Calculated properties

According to a mean-field microkinetic model on rev-vdW-DF2 (worse than guessing on published processes), thermal ALD of iridium on the Ir(111) surface by sequential exposure to dicarbonyl(cyclopentadienyl)iridium(I) and H2 (doses: 10 Pa for 2 s then 100 Pa for 10 s, with 5 s purges) (remark: this model missed its lab check; the precursor already loosens a ligand as it lands; the model has no sink for the precursor's carbon, so any that stays limits growth; no growth of Ir, with solid C favoured; that may be false, as this functional puts deposition too far uphill; not yet steady) has a net Ir gain per ALD cycle at a substrate temperature of 100 °C of 0.0096 atoms/nm².